Calculated properties

Calculations on zinc-blende SiC (3C, F-43m) with 3.12% N substitution on the Si sublattice (1.5×10²¹ dopants/cm³) (periodic array of neutral dopants, at the undoped r2SCAN lattice, site symmetry 3m, no spin-orbit coupling) with HSE06 on r2SCAN geometries (remark: not checked against measurements; the valence band edge is ill-defined) yield a calculated mean energy of the majority-spin N p level in the gap (above the valence band edge) of 0.96 eV, a calculated bottom of the majority-spin N p level in the gap (above the valence band edge) of 0.91 eV, a calculated top of the majority-spin N p level in the gap (above the valence band edge) of 1.09 eV, an electron occupancy of the spin-up (majority) N p level in the gap of 100 % and a share on N of the majority-spin N p level in the gap of 35 %.
With r2SCAN+rVV10, we obtain for the reaction Si-N + H2S → Si-SH + H-N of one molecule with one Si-N bond in a-Si3N4 (at one 1.82 Å bond picked for a low transition state, with the attacked Si bonded to 4 N, and the leaving N to 3 Si at angles of 90° and 134° to the bond, in the product) (remark: a learned potential made the glass; other bonds change too) a distance between the attacked Si and the leaving N of 3.23 Å, a distance between the attacked Si and the S of the molecule of 2.35 Å, a r(S_mol···H_transferred) of 3.68 Å and a N···H distance (leaving atom to transferred atom) of 1.02 Å.
Calculations on the reaction 2 P (top layer) → P2(g) + a dimer vacancy (desorption of a group V dimer) at the two atoms of one dimer (bare P and bare P) on clean Si(001)-2×1 with +3.0% in-plane biaxial strain (2.51 nm² cell) with rev-vdW-DF2//r2SCAN+rVV10 (remark: not checked against measurements) yield a reaction energy with products at infinite separation of 4.66 eV.
Calculations on the gas-phase reaction Zr(OiPr)4 + HF → ZrF(OiPr)3 + iPrOH with transition-state theory on ωB97M(2)//PBE0-D3(BJ) (remark: not checked against measurements; the reactants first form a complex; the barrier from the reactants' complex may be much higher) yield a log10 of the rate per molecule in s⁻¹ at a co-reactant partial pressure of 100 Pa and 200 °C of 6.0, a log10 of the rate per molecule in s⁻¹ at a co-reactant partial pressure of 100 Pa and 300 °C of 5.2 and a log10 of the rate per molecule in s⁻¹ at a co-reactant partial pressure of 100 Pa and 400 °C of 4.6.